ωB97M-V//r2SCAN+rVV10 gives the etch step (*O)SiF3 + H(g) → *O• + SiHF3(g) (H• breaking the last Si-O back bond, from the Si side; once the site has reacted with 2 HF) on non-crystalline SiO2 with 4.1 F atoms per square nanometre (at a site where one Si atom starts bonded to F at 1.56, F at 1.57, F at 1.57, O at 1.60 Å, 1.45 nm² cell) (remark: r2SCAN+rVV10 missed its lab check on barriers; one patch of a glass that a learned potential made; one site of one small amorphous model; other bonds change too; semilocal DFT tends to lower or remove radicals' barriers; the surface is metastable, as it has a lower form) an activation barrier (from an intermediate) of 2.01 eV, a transition-state energy (relative to the separated reactants) of 2.03 eV, a reverse barrier (from an intermediate) of 1.66 eV and an overall barrier (largest rise from any state to a later one, desorption included) of 2.27 eV.
HSE06-D3(BJ)//r2SCAN+rVV10 with a ωB97M-V cluster correction predicts that the etch step (*Ge)(*GeH)2Ge• + NF3(g) → (*Ge)(*GeH)2GeF + NF2(g) (the dangling bond taking F from NF3) on H-terminated Ge(110) (one H per surface Ge atom) (1.36 nm² cell) (remark: r2SCAN+rVV10 missed its lab check on barriers; semilocal DFT tends to lower or remove radicals' barriers) has an activation barrier (from the adsorbed state) of 0.36 eV, a transition-state energy (relative to the separated reactants) of 0.25 eV, a reverse barrier (from the adsorbed products) of 2.69 eV and an overall barrier (largest rise from any state to a later one, desorption included) of 0.36 eV.